Simulation summary

We ran PET-OMat-S (machine-learned potential) on Au$_{8}$Mg$_{3}$ (C2/m) and found that its min. optical phonon freq. at Γ (imag. as negative) is 40.35 cm-1.